First-principles data

1. reaction Ti(N(CH3)2)2(C2H5)Cl* → Ti(N(CH3)2)2Cl* + C2H5* on Al-terminated γ-TiAl(110): harmonic transition-state theory on RPBE//rev-vdW-DF2 (remark: may include the slab's own magnetism) log10 k_fwd (s⁻¹) at 200 °C 9.9, log10 k_fwd (s⁻¹) at 300 °C 10.6, log10 k_fwd (s⁻¹) at 400 °C 11.1, log10 of the reverse reaction rate per site in s⁻¹ at unit coverages and 300 °C 2.7
2. TiCl₄* dissociation to TiCl₃* + Cl* on the TiN(100) surface exposing both N and Ti: harmonic transition-state theory on RPBE//rev-vdW-DF2 log10 k_fwd (s⁻¹) at 200 °C 1.3, log10 k_fwd (s⁻¹) at 300 °C 3.4, log10 k_fwd (s⁻¹) at 400 °C 4.9, log10 of the reverse reaction rate per site in s⁻¹ at unit coverages and 300 °C 7.9, log10 of the reactive sticking probability at 300 °C 0.0
3. COOH* → CO* + OH* step on the Si-terminated IrSi(011) surface, indexed with b < a < c: harmonic transition-state theory on r2SCAN+rVV10//rev-vdW-DF2 (remark: the same calculation in rev-vdW-DF2 missed its lab check on barriers; the saddle is mainly another motion than the bond's breaking) log10 k_fwd (s⁻¹) at 200 °C 1.6, log10 k_fwd (s⁻¹) at 300 °C 3.7, log10 k_fwd (s⁻¹) at 400 °C 5.1, log10 of the reverse reaction rate per site in s⁻¹ at unit coverages and 300 °C -4.4
4. Si₂H₆* + F* → SiH₃SiH₂* + HF* over Ir(111) at an F precoverage of 7.8 per nm², 1.03 nm² cell: harmonic transition-state theory on optB88-vdW//rev-vdW-DF2 (remark: the same calculation in rev-vdW-DF2 missed its lab check on clean surfaces' barriers; an adsorbed state may be short-lived; only a state on top of the layer, and a chemisorbed one may have been missed; it may split as it lands; only an estimate, as no saddle converged; may be too fast, as any rise to the separated fragments isn't counted; a reactant or product has no intact minimum) log10 of the forward rate constant in s⁻¹ at 200 °C, per site at unit coverages 13.0, log10 of the forward rate constant in s⁻¹ at 300 °C, per site at unit coverages 13.1, log10 of the forward rate constant in s⁻¹ at 400 °C, per site at unit coverages 13.1
5. dissociation step *CCCC → *CCC + *C on the Si-terminated (111) facet of CoSi₂: harmonic transition-state theory on rev-vdW-DF2 (remark: this method missed its lab check on barriers; the surface itself rearranges; the saddle has no imaginary mode on a rigid slab) log10 k_fwd (s⁻¹) at 200 °C -5.4, log10 k_fwd (s⁻¹) at 300 °C -2.2, log10 k_fwd (s⁻¹) at 400 °C 0.1, log10 of the reverse reaction rate per site in s⁻¹ at unit coverages and 300 °C 9.2
6. *SiFCH₃ → *SiCH₃ + *F on t-WSi₂(112) (tetragonal phase, Si-terminated): harmonic transition-state theory on optB88-vdW//rev-vdW-DF2 (remark: the same calculation in rev-vdW-DF2 missed its lab check on barriers; the surface itself rearranges) log10 k_fwd (s⁻¹) at 200 °C 5.1, log10 k_fwd (s⁻¹) at 300 °C 6.4, log10 k_fwd (s⁻¹) at 400 °C 7.3
7. C₂H₅(a) → CH₃(a) + CH₂(a) on the (110) face of CsCl-prototype RuSi terminated by both Ru and Si: harmonic transition-state theory on optB88-vdW//rev-vdW-DF2 (remark: the same calculation in rev-vdW-DF2 missed its lab check on barriers) log10 k_fwd (s⁻¹) at 200 °C -7.3, log10 k_fwd (s⁻¹) at 300 °C -3.9, log10 k_fwd (s⁻¹) at 400 °C -1.4, log10 of the reverse reaction rate per site in s⁻¹ at unit coverages and 300 °C 2.3
8. the reaction (Cp)* → CHCHCHCHCH* on Ni(111): harmonic transition-state theory on optB88-vdW//rev-vdW-DF2 (remark: the same calculation in rev-vdW-DF2 missed its lab check on barriers) log10 k_fwd (s⁻¹) at 200 °C 2.9, log10 k_fwd (s⁻¹) at 300 °C 4.6, log10 k_fwd (s⁻¹) at 400 °C 5.8, log10 kb(300 °C) in s⁻¹, backward reaction 9.5
9. elementary step *RhCl3 + *SiCl3 → *RhCl2 + *SiCl4 on the Si-terminated RhSi(011) surface (MnP structure, b < a < c): harmonic transition-state theory on rev-vdW-DF2 (remark: this method missed its lab check on barriers; further bonds break past the saddle) log10 of the forward rate constant in s⁻¹ at 200 °C, per site at unit coverages 1.2, log10 of the forward rate constant in s⁻¹ at 300 °C, per site at unit coverages 3.3, log10 of the forward rate constant in s⁻¹ at 400 °C, per site at unit coverages 4.7, log10 of the reverse reaction rate per site in s⁻¹ at unit coverages and 300 °C 7.6
10. the reaction NbH3Cp2* → NbH2Cp2* + H* on Si-terminated NbSi2(10-12) precovered with 4.9 I per nm², 2.05 nm² cell: harmonic transition-state theory on rev-vdW-DF2 (remark: this method missed its lab check on clean surfaces' barriers; the surface itself rearranges; the barrier may be far too high, as the path may not begin at the reactant's lowest pose; the layer rearranges into a higher form than its reference, and a lower one may exist; may be too fast, as any rise to the separated fragments isn't counted) log10 k_fwd (s⁻¹) at 200 °C -7.4, log10 k_fwd (s⁻¹) at 300 °C -4.1, log10 k_fwd (s⁻¹) at 400 °C -1.8
11. surface reaction CH₂C(C)O* + O* ⟶ CHC(C)O* + OH* on the Mo(321) slab: harmonic transition-state theory on r2SCAN+rVV10//rev-vdW-DF2 (remark: the same calculation in rev-vdW-DF2 missed its lab check on barriers) log10 of the forward rate constant in s⁻¹ at 200 °C, per site at unit coverages -0.1, log10 of the forward rate constant in s⁻¹ at 300 °C, per site at unit coverages 2.1, log10 of the forward rate constant in s⁻¹ at 400 °C, per site at unit coverages 3.7, log10 of the reverse reaction rate per site in s⁻¹ at unit coverages and 300 °C 4.3
12. reaction Rh(acac)(CO)2* → Rh(acac)(CO)* + CO* on Rh(111) precovered with 5.1 O per nm², 1.57 nm² cell, acac: acetylacetonate: harmonic transition-state theory on rev-vdW-DF2 (remark: this method missed its lab check on clean surfaces' barriers; may be too fast, as any rise to the separated fragments isn't counted) log10 k_fwd (s⁻¹) at 200 °C 8.1, log10 k_fwd (s⁻¹) at 300 °C 9.0, log10 k_fwd (s⁻¹) at 400 °C 9.6, log10 of the reactive sticking probability at 300 °C, assuming no blocking by the layer 0.0